We ran SCAN on YVO4 (I41/amd) and found that its theoretical band gap is 3.35 eV. As measured, it has a band gap of 3.7 eV (phosphor host, Eu activated).